Computed values

Crystal & Symmetry & System & Theory & Remark & Result \\
\hline
a single In adatom at an A step (with a square microfacet) of Rh(111) & - & - & transition-state theory on RPBE with PBEsol's prefactor & the same calculation in r2SCAN+rVV10 missed its lab check on barriers & rate constant k(25 °C) per path for descent of the step by hopping 1.9e+08 s⁻¹; rate constant k(100 °C) per path for descent of the step by hopping 1.1e+09 s⁻¹; rate constant k(250 °C) per path for descent of the step by hopping 7.8e+09 s⁻¹; rate constant k(400 °C) per path for descent of the step by hopping 2.4e+10 s⁻¹ \\
InAlP2 (space group P-4m2) in which Be replaces 6.25% of the In atoms (6.8×10²⁰ cm⁻³) & - & ordered alloy, periodically repeated neutral dopants, lattice constants fixed at the undoped r2SCAN values, no SOC & HSE06 on r2SCAN geometries & this method missed its lab check & theoretical band gap change of the undoped host at the same hole concentration in a jellium background -0.005 eV; conductivity effective mass of the undoped host with an equal hole concentration in jellium 0.621 m0; unscreened plasmon energy of the undoped host at matched hole density in a homogeneous neutralizing background 1.23 eV \\
alpha-GaN & - & pair made of a Si atom occupying a Ga lattice site and a Ca atom occupying a Ga lattice site (Si_Ga–Ca_Ga), charge +1, spin 1/2, about C1 symmetry, nucleus: Si with 4 N at 1.73 to 1.80 Å, part of the defect, 5.36 Å from the atom with the most spin & PBEsol on HSE06 geometries & - & net unpaired spin inside the atomic Voronoi polyhedron 0.000 electrons \\
oxygen vacancy near the interface of silicon (110) with SiO2 & - & at a depth of 5.1 Å in amorphous SiO2 from interface 1, 2-fold coordinated by Si & HISS & one site in one model; shallow levels aren't counted & defect charge stable across the Si bandgap 0.00 e \\
hafnon (HfSiO4) & - & Sb atom occupying a Hf lattice site (Sb_Hf), μ_tot(q = 0) = 1 μB, μ_tot(q = -1) = 0 μB & DD-r2SCAN & one charge is never the lowest (negative U); such values missed their lab check & structural relaxation energy of the q = 0 state from the atomic positions of the q = -1 state 1.21 eV; Huang–Rhys factor on the q = 0 potential energy surface, starting from the q = -1 structure 21; ħΩ (charge 0, 0/-1 configuration coordinate) 50 meV; structural relaxation energy of the q = -1 state from the atomic positions of the q = 0 state 1.32 eV; Huang–Rhys factor on the q = -1 potential energy surface, starting from the q = 0 structure 24; ħΩ (charge -1, 0/-1 configuration coordinate) 49 meV \\
reaction Ni(tmeda)Cl* + Al(C2H5)3Cl* → Ni(tmeda)(C2H5)Cl* + Al(C2H5)2Cl* on Al-terminated NiAl(100) & - & tmeda: tetramethylethylenediamine & harmonic transition-state theory on optB88-vdW//rev-vdW-DF2 & the same calculation in rev-vdW-DF2 missed its lab check on barriers; close to its periodic image, so may depend on the cell's size; a much lower path may exist; only an estimate, as no saddle converged; further bonds break past the saddle & log10 of the forward rate constant in site⁻¹ s⁻¹ at 200 °C and unit coverages -17.9; log10 of the forward rate constant in site⁻¹ s⁻¹ at 300 °C and unit coverages -12.9; log10 of the forward rate constant in site⁻¹ s⁻¹ at 400 °C and unit coverages -9.3 \\
polar Pca2₁ orthorhombic ZrO2 & - & (011) film, biaxial strain ε = +3%, uniform switching, spacer layer becoming polar and polar layer becoming spacer & r2SCAN+rVV10 & - & VTS per cation 35.26 Å3; theoretical Eg (at the transition state) 4.7 eV \\
amorphous oxide of Ga and Zn in the atomic ratio 1:1 & - & nearest metal to an H on metal at an O vacancy holding two H (charge 0) & r2SCAN ΔSCF & not checked against measurements; a learned potential made the glass; some sites include a lasting rearrangement of the glass & avg. ΔBE(Zn 2p) (7 Zn sites, vs. mean Zn BE of the defect-free film) 0.07 eV; lowest shift in Zn 2p core-electron binding energy (ΔCEBE) among 7 zinc sites, measured from the zinc mean in the defect-free film -0.13 eV; Zn 2p binding energy minus its mean over Zn atoms in the defect-free film, highest of 7 sites where the atom in question is Zn 0.49 eV; 1σ of the Zn 2p CLS (N = 7 sites with Zn as that atom) 0.21 eV \\
substitutional phosphorus on the sulfur sublattice of an unsupported 2H-MoS2 monolayer at 4% tensile biaxial strain & - & - & DFT-HSE06 & such sites, shapes and spins missed their lab check & nearest-neighbour P–Mo distance in charge state -1 2.46 angstrom; net Bader charge of P in the -1 charge state -0.46 e \\
cubic BAs & - & pair made of interstitial H and an As vacancy (H_i–V_As), charge +1, C3v symmetry, further mode above the host's phonon bands: the 2nd highest of 2, largest on a B with 3 As as neighbours & DFT-r2SCAN & - & mode frequency (harmonic) 751 cm^-1 \\
amorphous Si3N4 with 4.3 NH2 and 4.3 NH per nm² & - & etch step (*N)3Si(NH2) + HCl(g) → (*N)3SiCl + NH3(g) (HCl replacing NH2), at the Si that starts bonded to N at 1.72, N at 1.75, N at 1.77 and N at 1.77 Å, whose 1.72 Å bond breaks, 1.16 nm² cell & HSE06-D3(BJ)//r2SCAN+rVV10 & not checked against measurements; its edge-sharing tetrahedra may be unusually reactive; one patch of a glass that a learned potential made; one site of one small amorphous model; the surface is metastable, as it has a lower form & E_rxn (non-interacting products minus non-interacting reactants) -0.64 eV; reaction energy from separated reactants to adsorbed products -1.06 eV; energy required to desorb the volatile reaction product 0.42 eV \\
bare Cu2O(111) & - & top Cu atom (originally bonded to 1 O) carrying 1 Cl and 2 PMe3 (the surface has 1 H on its O atoms), 1.24 nm² cell & r2SCAN+rVV10 & a state may be metastable; its electronic state is in doubt & Bader partial charge on the copper atom 0.43 e; total ligand charge from Bader analysis -0.26 e; outward atomic displacement of Cu 2.31 angstrom; minimum bond length of the Cu atom to the surface 2.02 angstrom; number of bonds anchoring the copper atom to the surface that remain 1 \\
amorphous oxide of In and Ga in the atomic ratio 3:1 & - & O atom (bonded to 3 In and 1 Ga; 2.65 Å from the defect) at an O vacancy (charge +2; the missing O was bonded to 2 In and 2 Ga; nearest metals Ga at 2.0 Å, Ga at 2.1 Å, In at 2.6 Å, In at 2.7 Å and In at 3.6 Å) & DFT-r2SCAN & such values missed their lab check; a learned potential made the glass & NQCC C_Q for ¹⁷O -2.51 MHz; EFG asymmetry parameter η 0.88 \\
a-In–Ga–Zn–O with cation ratio In:Ga:Zn = 4:1:1 & - & O atom (bonded to 4 In at 2.09 to 2.27 Å), pristine, quenched model 7 & LAK on r2SCAN geometries & such values missed their lab check; a learned potential made the glass & NQCC C_Q for ¹⁷O -1.42 MHz \\
a single Nb adatom on Mo(211) & - & - & r2SCAN+rVV10 & the slab's magnetism may be an artefact & ΔE for adatom–surface atom exchange -0.062 eV \\
YAl3N4 & Cm & interstitial Li (Li_i), ordered phase of the alloy & HSE06 + a hydrogenic model with r2SCAN's band mass & a lower state may be missing; the host's gap may be too narrow; this method missed its lab check & (+/0) level relative to the valence band maximum 3.69 eV; (+/0) level's depth below the conduction band minimum 0.04 eV \\
monoclinic HfO2(-111):S (6.9 S per nm² in place of O, initially bare) & - & recoil ejection of HfS from the surface, outward-normal kick to the whole HfS group incl. shared ligands, 4 Hf-S and 1 S-Hf bonds to the surface, Hf 1.21 Å below the highest atom, 1.31 nm² cell, 0 K, single trajectory at 16.34 eV recoil & r2SCAN molecular dynamics & - & net potential-energy increase ΔEp after 14.63 fs 1.45 eV; net potential-energy increase ΔEp after 29.33 fs 2.84 eV; net potential-energy increase ΔEp after 44.66 fs 4.29 eV; net potential-energy increase ΔEp after 58.15 fs 5.43 eV; net potential-energy increase ΔEp after 75.43 fs 6.44 eV; net potential-energy increase ΔEp after 96.43 fs 7.64 eV \\
sapphire (Al2O3) & - & pair made of a N atom occupying an O lattice site and a F atom occupying an O lattice site (N_O–F_O), charge +1, spin 1/2, about C1 symmetry, nucleus: Al with 5 O at 1.82 to 2.03 Å and 1 N at 2.10 Å, 2.1 Å from the atom with the most spin & PBEsol on HSE06 geometries & - & ²⁷Al CQ 3.33 MHz; net unpaired spin inside the atomic Voronoi polyhedron 0.018 electrons \\
V-doped SiGe (F-43m, 6.25% of Si sites substituted, 1.5×10²¹ cm⁻³) & - & ordered alloy, periodically repeated neutral dopants, lattice constants fixed at the undoped r2SCAN values, no SOC & LAK on r2SCAN geometries & not checked against measurements & first moment of the majority-spin V d-derived conduction-band level, measured from the VBM 1.49 eV; majority-spin conduction-band V d level, bottom relative to E_VBM 1.19 eV; top of the majority-spin V d level in the conduction band above the valence band edge 2.03 eV; percent occupancy of the majority-spin V d resonant level in the conduction band 0.0 %; percentage of the majority-spin V d level in the conduction band residing on V 58 % \\
SiI3CH3 adsorbed on Si/Ti-terminated C54-TiSi2(131) (axes a < b < c) & - & - & rev-vdW-DF2 & an adsorbate has partly split; some starts fell apart, so it may be short-lived & zero-point energy change on adsorption (ΔZPE) -0.03 eV; Bader charge on the adsorbate (net) -1.00 e; ΔΦ_ads at an area of 1.11 nm² per adsorbate -0.11 eV; upper end of the adsorbate's harmonic vibrational spectrum 3042 cm^-1 \\
diamond cubic Si & Fd-3m & Au on Si's site next to C on Si's site, in its lowest form at each charge & DFT-HSE06 & the spin is unsure & relaxation volume (charge state -1, electron reservoir at the VBM) -21.7 Å3; defect relaxation volume in charge state -1 at EF = E_CBM -18.9 Å3; slope of defect formation energy vs. (001) biaxial tensile strain, charge state -1, Fermi level at VBM 167 meV/%; minimum ∂E_form/∂ε over orientations, uniaxial tension along [110] with lateral relaxation, charge state -1, Fermi level at Ev 36 meV/%; formation energy change per unit tensile strain under [110] uniaxial stress, highest value over orientations, q = -1, EF at the valence band maximum 120 meV/% \\
hydroxylated bixbyite In2O3(111), with 3.4 bridging OH per nm² & - & surface O atom (bonded to 3 In, and to Ga of the adsorbate; 0.4 Å below the adsorbate-free surface's top heavy atom) beside the adsorbed product of the step O-GaEt2* + H2O → O-GaEt(OH)* + C2H6 (earlier: GaEt3 binds at O-H and loses Et as C2H6), coverage 0.56 per nm² & r2SCAN+rVV10 & the product may have lower forms & d_min(O–In) 2.16 angstrom; maximum O–In bond length 2.35 angstrom; O–Ga bond length to the adsorbate 1.87 angstrom \\
reaction Ni(CH3C(O)CHC(CH2)O)(acac)* → Ni(acac)* + CH3C(O)CHC(CH2)O* on Al-terminated Ni2Al3(10-11) & - & acac: acetylacetonate & optB88-vdW//rev-vdW-DF2 & this method puts whole depositions too far uphill & reaction energy relative to isolated adsorbed species, without coadsorbate interactions -2.03 eV \\
a-In–Ga–Zn–O with cation ratio In:Ga:Zn = 1:1:2 & - & Ga atom (bonded to 4 O; 3.60 Å from the defect) at interstitial H (charge -1; as H on metal; nearest metals Zn at 1.6 Å, Ga at 1.8 Å, Zn at 2.9 Å, Ga at 3.0 Å and Ga at 3.3 Å) & LAK on r2SCAN geometries & such values missed their lab check; a learned potential made the glass; usually not the lowest form at this charge; includes a lasting rearrangement of the glass & NQCC C_Q for Ga-71 -11.3 MHz \\